Simulation summary

Q: What does DD-r²SCAN give for a nitrogen-for-oxygen substitution (N_O) in anatase titanium dioxide (I41/amd) (net spin 1 μB at charge +6 and 0 μB at charge +5, in a metastable form at charge +6) (remark: it has rearranged away from the named sites; one charge is never the lowest (negative U); an unsure charge correction; the host itself traps this carrier about as well)?
A: The (+5/+6) charge transition level above the VBM is 0.64 eV and the (+5/+6) charge transition level below the CBM is 3.33 eV.

Task: estimate the r²SCAN on HSE06 geometries result for the iron-germanium pair (Fe_Ga–Ge_Ga) in beta-gallium(III) oxide (charge +1, spin 5/2, on the Ga site with 4 O at a mean 1.84 Å and the Ga site with 6 O at a mean 2.00 Å, about C1 symmetry, nucleus: O with 2 Ga at 1.84 Å and 1 Fe at 1.96 Å, 1.96 Å from the atom with the most spin) (remark: in a test radical the isotropic part was over 25% off the all-electron value).
Answer: Fermi contact hyperfine coupling a_iso of ¹⁷O -17.9 MHz and anisotropic ¹⁷O hyperfine coupling constant b (A∥ = a + 2b) -1.90 MHz

Task: estimate the RPBE//rev-vdW-DF2 result for the reaction TaCp(CO)4* + H* → Ta(CO)4* + CpH* on N-terminated ε-TaN(10-11) (remark: only an estimate, as no saddle converged).
Answer: reaction barrier referenced to the separately adsorbed reactants 0.57 eV

Q: What does RPBE//r²SCAN+rVV10 give for the etch step (*O)3Si(OH) + HF(g) + H2O(g) → (*O)2SiF(OH) + *OH + H2O(g) (HF breaking the Si-O back bond, with H2O as the proton's relay) on TMS-functionalized amorphous SiO2 with 2.1 O-TMS groups/nm² and 2.1 OH groups/nm² (at the Si that starts bonded to O at 1.60, O at 1.61, O at 1.62 and O at 1.65 Å, whose 1.61 Å bond breaks, 1.45 nm² cell) (remark: not checked against measurements; one patch of a glass that a learned potential made; one site of one small amorphous model; the product is barely a minimum)?
A: The reaction energy from separated reactants to adsorbed products is 1.25 eV.

Task: estimate the r²SCAN with semicore states result for a Zn atom (bonded to 4 O at 1.89 to 2.01 Å) in amorphous Ga-Zn oxide (Ga:Zn = 1:1) (defect-free, quenched sample 4) (remark: such values missed their lab check; a learned potential made the glass).
Answer: ⁶⁷Zn NMR quadrupolar coupling parameter C_Q -19.0 MHz

Q: What does harmonic transition-state theory on optB88-vdW//rev-vdW-DF2 give for HCN* dissociation to CH* + N* on the (110) face of Al-terminated D0₂₃ (ZrAl3-type) ZrAl3 (remark: the same calculation in rev-vdW-DF2 missed its lab check on barriers)?
A: The log10 of the forward rate constant in s⁻¹ at 200 °C is 7.8, the log10 of the forward rate constant in s⁻¹ at 300 °C is 8.8, the log10 of the forward rate constant in s⁻¹ at 400 °C is 9.4, the log10 of the site-normalized backward rate constant in s⁻¹ at unit coverages, 300 °C is -0.9 and the log10 of the reaction probability per incident gas molecule at 300 °C is 0.0.

Q: What does CCSD(T) with measured sublimation enthalpies give for the reaction Cu(P(CH3)3)Cp(g) + 7/20 H2O(g) → Cu(s) + 19/20 CpH(g) + P(CH3)3(g) + 1/10 CO2(g) + 3/20 CO(g)?
A: The ΔrH(298 K) is 0.49 eV.

Task: estimate the ωB97M-V/C-PCM//B3LYP-D4 result for scission of the Hf–O linkage in Hf(OH)3–OY(OH)2(H2O) (cluster representing doped or mixed HfO2) by the OH⁻ anion in water (3 further explicit waters, etchant at 1 mol/L, hydrolysis) (remark: this method missed its lab check; includes the metal's uptake of water; the metal may hold too few waters; forms with a further bridge, which can be much lower, were left out).
Answer: activation free energy ΔG‡ for breaking the Hf-O bond at 25 °C (referenced to infinitely separated reactants) -130.5 kJ mol⁻¹ and Gibbs free energy of the product complex relative to the separated reactants at 25 °C -152.1 kJ mol⁻¹

Q: What does r²SCAN with half a core hole give for an O atom (neighbours Ga at 1.83 Å (which has 4 O), Ga at 1.89 Å (5 O), Ga at 1.98 Å (5 O)) in amorphous Ga-Zn oxide (Ga:Zn = 5:1) (defect-free, quenched sample 1, rearranged to a lower form, 1 eV broadening, energy scale calibrated to ZnO's measured peak) (remark: not checked against measurements; a learned potential made the glass)?
A: The O K-edge absorption intensity at the top of peak 1 of 2 (as a cross section) is 1.19 Mb and the peak absorption cross section at the oxygen K edge (2nd peak out of 2) is 1.05 Mb.

Task: estimate the r²SCAN+rVV10 result for Al2S2Se quintuple layer of α-In2Se3 type (Se-Al-S-Al-S from the top) (the polar form is the one with its fourfold metal below, uniform polarization reversal at fixed lattice, starting with the fourfold metal below and sixfold above, s is the path length over all atoms) (remark: not checked against measurements).
Answer: out-of-plane offset of the central anion from the metals' mean height, positive upward, at s = 4.45 Å -0.33 Å

Q: What does HISS give for oxygen vacancy near the a-HfO2/a-Al2O3 interface (1.9 Å into the amorphous Al2O3 from interface 1) (remark: one site in one model; a metastable level in HSE06; a lower structure may be missing; the same calculation in HSE06 missed its lab check)?
A: The E(+2/+1) − EV, with EV of amorphous HfO2 is 4.95 eV.

Task: estimate the DD-r²SCAN result for a titanium-for-lanthanum substitution (Ti_La) in hexagonal lanthana (net spin 0 μB at charge -1 and 1 μB at charge -2) (remark: the spin is unsure; a lower electronic state was found; such values missed their lab check).
Answer: E(q = -1, Req of q = -2) − E(q = -1, Req of q = -1) 1.06 eV, Huang–Rhys factor in charge state -1, starting from the geometry of charge state -2 28, effective phonon frequency ħΩ for charge state -1 in the -1/-2 configuration coordinate diagram 32 meV, E(q = -2, Req of q = -1) − E(q = -2, Req of q = -2) 1.01 eV, Huang–Rhys factor in charge state -2, starting from the geometry of charge state -1 32 and effective phonon frequency ħΩ for charge state -2 in the -1/-2 configuration coordinate diagram 26 meV

Task: estimate the HSE06 result for O_i near the SiO2/Si0.75Ge0.25(110) interface, Si0.75Ge0.25 coherently strained to Si (0.3 Å into the amorphous SiO2 from interface 1, bonded to 2 Si at charge 0, Fermi level at the VBM of Si0.75Ge0.25, against O2 molecules) (remark: one site in one model; the defect moves or rebonds away from this site; not checked against measurements).
Answer: formation energy, charge state 0 -3.33 eV

Task: estimate the r²SCAN molecular dynamics result for the recoil ejection of H from the surface of aminated m-HfO2(001) bearing 3.8 μ-NH2 and 3.8 μ-OH per nm² (kick along the outward normal to the H atom, which has 1 H-N bond to the surface and is outermost, 1.06 nm² cell at 0 K, one trajectory after a recoil of 5.673 eV).
Answer: potential energy change ΔV at 1.75 fs along the trajectory 1.97 eV, potential energy change ΔV at 4.16 fs along the trajectory 4.01 eV, potential energy change ΔV at 7.81 fs along the trajectory 4.81 eV, potential energy change ΔV at 13.73 fs along the trajectory 5.09 eV, potential energy change ΔV at 20.73 fs along the trajectory 4.96 eV and potential energy change ΔV at 28.01 fs along the trajectory 4.87 eV

Q: What does LC-ωPBE-D3(BJ)/SMD//B3LYP-D4 give for the aqueous cleavage of the Si-O bond of Si(OSiH3)2F-OSiH3 (a cluster model of SiO2) by H3PO4 with H3O⁺ (3 further explicit waters, etchant at 1 mol/L, its parts already together, associative path) (remark: this method missed its lab check)?
A: The Gibbs energy of activation at 25 °C taken as the largest increase from the reactants or any preceding minimum is 66.3 kJ mol⁻¹ and the lg(k/s⁻¹) per bond from Eyring theory at 25 °C and c(preassociated etchant) = 1 mol/L is 1.2.

Q: What does PBEsol on HSE06 geometries give for Hf on Al's site next to interstitial O in α-Al2O3 (R-3c) (charge +2, spin 1/2, about C1 symmetry, nucleus: O with 1 O at 1.35 Å, 1 Al at 1.78 Å and 1 Hf at 2.45 Å, part of the defect and with the most spin)?
A: The Fermi contact hyperfine coupling a_iso of ¹⁷O is -21.8 MHz, the anisotropic ¹⁷O hyperfine coupling constant b (A∥ = a + 2b) is -75.4 MHz and the atomic spin population (Voronoi partitioning) is 0.410 electrons.

Task: estimate the r²SCAN result for an O atom (bonded to 1 In and 3 Zn; 3.50 Å from the defect) at an O vacancy (charge +2; the missing O was bonded to 2 Ga and 2 Zn; nearest metals Ga at 1.9 Å, Zn at 2.4 Å, Ga at 2.4 Å, Zn at 2.5 Å and Zn at 3.6 Å) in amorphous In-Ga-Zn oxide (In:Ga:Zn = 2:1:3) (remark: such values missed their lab check; a learned potential made the glass; includes a lasting rearrangement of the glass).
Answer: oxygen-17 quadrupolar coupling C_Q 1.28 MHz and η (EFG) 0.55

Q: What does r²SCAN with a full core hole give for an O atom (neighbours Ga at 1.80 Å (which has 4 O), In at 2.15 Å (6 O), In at 2.22 Å (6 O); 2.6 Å from the defect) at an O vacancy (charge 0; the missing O was bonded to 1 In, 2 Ga and 1 Zn; nearest metals Ga at 1.8 Å, In at 1.8 Å, Zn at 2.5 Å, Ga at 2.5 Å and Ga at 3.5 Å) in amorphous In-Ga-Zn-O (In:Ga:Zn = 3:2:1) (1 eV broadening, energy scale calibrated to ZnO's measured peak) (remark: not checked against measurements; a learned potential made the glass)?
A: The O K-edge absorption intensity at the top of peak 1 of 3 (as a cross section) is 1.12 Mb, the peak absorption cross section at the oxygen K edge (2nd peak out of 3) is 0.95 Mb and the σ_abs at the 3rd of 3 O K-edge peaks is 0.41 Mb.

Task: estimate the HSE06 ΔSCF result for an O atom (bonded to 2 Hf at 2.04 to 2.21 Å and 1 Zr at 2.06 Å; 5.1 Å from the defect's centre; 2.8 Å into the amorphous Hf0.5Zr0.5O2 from the interface) at an O vacancy (charge -2; 5.6 Å into the amorphous Hf0.5Zr0.5O2 from the interface) in a stack of amorphous SiO2 capped with amorphous Hf0.5Zr0.5O2 (remark: atoms' shifts narrowly missed their lab check; one small model of the interface; includes a wider rearrangement of the stack).
Answer: O 1s core-level shift with respect to the mean binding energy in the interior of a-Hf0.5Zr0.5O2 without the defect -0.44 eV

Q: What does PBEsol on r²SCAN geometries give for an additional boron atom in the amorphous Ti38B25N37 matrix (relaxed from the largest voids, mean over sites) (remark: not checked against measurements; a learned potential made the glass)?
A: The incorporation energy with respect to bulk B is 0.13 eV.

Task: estimate the rev-vdW-DF2 result for CH3OH(ads) on I-precovered Mo(110) with an I areal density of 6.2 × 10^14 cm⁻² (1.12 nm² cell) (remark: this method missed its lab check on clean surfaces).
Answer: adsorbate binding energy (negative = attractive) -0.52 eV and ΔΔE_ads vs. clean surface (positive = weaker binding) 0.32 eV

Q: What does r²SCAN+rVV10 give for B1-phase GaN with Sr occupying 4.17% and Zr occupying 4.17% of cation sites (stress-free, one quasi-random Ga44Sr2Zr2N48 cell)?
A: The mean qB(Ga) is 1.72 e, the mean qB(Zr) is 2.41 e, the mean qB(Sr) is 1.42 e and the mean qB(N) is -1.74 e.

Task: estimate the r²SCAN result for an O atom (bonded to 1 In and 2 Ga; 3.60 Å from the defect) at interstitial H (charge -1; as H on metal; nearest metals Ga at 1.7 Å, In at 1.8 Å, Ga at 2.3 Å, In at 2.8 Å and Ga at 3.6 Å) in amorphous In-Ga oxide (In:Ga = 1:5) (remark: such values missed their lab check; a learned potential made the glass; usually not the lowest form at this charge).
Answer: oxygen-17 quadrupolar coupling C_Q 4.67 MHz and η (EFG) 0.78

Q: What does HSE06 ΔSCF on r²SCAN+rVV10 geometries give for a Si atom (in H8NSi3; bonded to 2 H and N, and to F of the surface) of reacted trisilylamine (split into FH8NSi3 (with F from the slab, with no bond to the surface) and H (on Si)) on Si(100)-(2×1), with one F on each dimer atom (coverage 0.85 per nm²) (remark: not checked against measurements; other products may be lower)?
A: The Si 2p3/2 binding energy shift relative to Si bonded to 3 H and N in gas-phase SiH3(NSi2H6) is 0.61 eV.